1. monoclinic MgZnO2 (Pm), +1.5% shear strain between [001] and [010]: PBEsol lowest zone-center optical phonon frequency (negative if imaginary) 81.34 1/cm, average high-frequency dielectric constant 3.876, n_avg (long-wavelength limit, mean over directions) 1.969
2. orthorhombic Hf3Ti5Si8 (Pmm2): SevenNet-0 (machine-learned potential) (remark: doubtful: it relaxed to a cell whose proportions differ from the given one's by over 8%) lowest zone-center optical phonon frequency (negative if imaginary) -64.97 1/cm
3. MgZr (R-3m): PET-OMat-S (machine-learned potential) lowest zone-center optical phonon frequency (negative if imaginary) 117.4 1/cm
4. cubic Ba2ZrSnO6 (Fm-3m): PBE lowest zone-center optical phonon frequency (negative if imaginary) 68.14 1/cm, average high-frequency dielectric constant 4.632, n_avg (long-wavelength limit, mean over directions) 2.152, optical anisotropy Δn (n_e − n_o) 0.000
5. cubic Ag8SeS3 (Pm-3m): PET-OMat-S (machine-learned potential) lowest zone-center optical phonon frequency (negative if imaginary) -46.73 1/cm
6. Ni3Pd (C2/m): EAM (force field) lowest zone-center optical phonon frequency (negative if imaginary) 91.62 1/cm
7. TlNa2AgO2 (I4mm): PBE lowest zone-center optical phonon frequency (negative if imaginary) 39.46 1/cm
8. gamma-Si3N4: PBE lowest zone-center optical phonon frequency (negative if imaginary) 304.6 1/cm, average high-frequency dielectric constant 5.294, n_avg (long-wavelength limit, mean over directions) 2.301, optical anisotropy Δn (n_e − n_o) 0.000 [experiment: Si3N4 (amorphous): electronic permittivity = 3.8, refractive index = 2 (transparent range)]
9. Zn2SSe (P-4m2), +3% biaxial strain in the (001) plane, other dimensions held: PBE lowest zone-center optical phonon frequency (negative if imaginary) 83.76 1/cm
10. hexagonal NiCoSn2 (P6/mmm): MACE-MPA-0 (machine-learned potential) lowest zone-center optical phonon frequency (negative if imaginary) 64.47 1/cm
11. CuPt-ordered InGaAs2 (R3m): WC lowest zone-center optical phonon frequency (negative if imaginary) 47.07 1/cm
12. orthorhombic MgCuP (Pnma), +2% biaxial strain in the (100) plane: PBEsol lowest zone-center optical phonon frequency (negative if imaginary) 60.20 1/cm